crystal	space group	case	method	remark	ionization potential [eV]
Ca3HfZr2N6	C2/m	(512) surface, ending in CaZrN2 (out of Ca3HfZr2N6) over Ca2HfZrN4 (out of Ca3HfZr2N6) and Ca3HfZr2N6, from the bulk band edges	HSE06	-	3.88
trigonal AlSe₃Si(10-13) surface	P-31m, no. 162	Se termination above Se, a half layer of Si, Se, Al, Se and Se, from the bulk band edges	HSE06	-	6.37
monoclinic AgInSeTe(11-1) surface	Cc, no. 9	Te termination above In, Te and In, from the bulk band edges	HSE06	-	5.58
BiCuW2O8	P-1	(101) surface, ending in O over O and O, from the bulk band edges	HSE06	-	6.26
BaSrSiS4	P21/m	(10-1) surface, ending in Sr over S, from the bulk band edges	r2SCAN+rVV10	-	4.73
orthorhombic O₄SZn(112) surface	Cmcm, no. 63	O termination above O, from the bulk band edges	HSE06	-	9.37
monoclinic C₂O₆Ti(010) surface	P2₁/c, no. 14	O termination above Ti, from the bulk band edges	HSE06	-	10.55
NdBi2O4Cl	P4/mmm	(102) surface, ending in O over O and Bi, from the bulk band edges	r2SCAN	4f levels left out	6.02
orthorhombic CaNi₂O₅(001) surface	Pmmn, no. 59	2 O termination above Ca and O, from the bulk band edges	r2SCAN	-	6.24
monoclinic MoO₅SiSr(110) surface	C2/c, no. 15	SiO termination above O, from the bulk band edges	r2SCAN+U	-	6.58
BaC2O4	P-1	(100) surface, ending in Ba over 2 O, from the bulk band edges	r2SCAN	-	5.70
orthorhombic O₄SSn(001) surface	Pnma, no. 62	2 O termination above Sn and S, from the bulk band edges	r2SCAN+rVV10	-	7.02
tetragonal Hf₃O₈Ti(001) surface	I-42m, no. 121	2 O termination above 2 Hf, from the bulk band edges	HSE06	-	8.85
monoclinic As₃Cd₂PSi₂(101) surface	C2, no. 5	As termination above Cd₂Si₂AsP, from the bulk band edges	r2SCAN	-	5.34
anti-Ruddlesden-Popper OP₂Sr₄(001) surface	I4/mmm, no. 139	Sr termination above P, from the bulk band edges	HSE06	-	3.66
triclinic NaO₅PTe(10-1) surface	P-1, no. 2	Na termination above O, from the bulk band edges	HSE06	-	6.41
orthorhombic Cu₂O₃Sr(001) surface	Cmmm, no. 65	a half layer of Sr termination above Cu₂O₃, from the bulk band edges	r2SCAN	-	2.01
monoclinic AlAsGa₂Te₃(001) surface	Cm, no. 8	a half layer of Ga termination above Te, from the bulk band edges	HSE06	-	5.33
tetragonal In₂PSb(110) surface	I-42d, no. 122	In termination above SbP, from the bulk band edges	HSE06	-	5.11
rhombohedral Bi₂O₄Sr(0001) surface	R-3m, no. 166	BiO termination above O, from the bulk band edges	HSE06	-	4.95
Ba2ErCl7	P21/c	(010) surface, ending in Cl over Er, from the bulk band edges	r2SCAN+rVV10	4f levels left out	7.86
tetragonal S₄SeZn₅(1110) surface	I-4m2, no. 119	S4SeZn5 termination above S4SeZn5, from the bulk band edges	r2SCAN	-	6.18
Hf2Pt2InSb	I-42d	(112) surface, ending in 2 Hf over 2 Pt, from the bulk band edges	HSE06	-	3.83
BaBi2O6	P-31m	(0001) surface, ending in half a plane of Ba over 3 O, from the bulk band edges	r2SCAN	-	5.32
tetragonal AgCd₂InSe₄(101) surface	I-42m, no. 121	a half layer of Ag termination above Se, from the bulk band edges	r2SCAN+rVV10	-	5.76
monoclinic Ga₂O₄Sr(010) surface	P2₁/c, no. 14	O termination above 2 O, from the bulk band edges	r2SCAN	-	7.20
hexagonal GaN₅Sr₆(0001) surface	P6₃/mcm, no. 193	a half layer of Sr termination above GaN₃, from the bulk band edges	HSE06	The ionisation energy lies outside the usual range, so it may be wrong	1.55
rhombohedral CdHgTe₂(01-18) surface	R3m, no. 160	CdHgTe2 termination above CdHgTe2, from the bulk band edges	r2SCAN+rVV10	-	5.19
tetragonal MgTe(001) surface	P4₂/mnm, no. 136	MgTe termination above MgTe, from the bulk band edges	r2SCAN+rVV10	-	5.83
tetragonal Ba₃GeO(100) surface	I4/mcm, no. 140	Ba termination above BaGeO, from the bulk band edges	HSE06	The ionisation energy lies outside the usual range, so it may be wrong	1.56
orthorhombic Cu₂Se₃Si(100) surface	Cmc2₁, no. 36	CuSe termination above SiSe, from the bulk band edges	r2SCAN	-	4.79
monoclinic CuFNaO₄S(110) surface	C2/c, no. 15	O termination above Na, from the bulk band edges	r2SCAN	-	7.12